Computed values

MACE-MPA-0 (machine-learned potential) gives ZrPt7Si8 in Pm a V/N of 16 A^3/atom.
PBE gives In₃AlO₆ in R3, rhombohedral (biaxially strained by -2.4% in the (112̄0) plane) a V/N of 12 A^3/atom.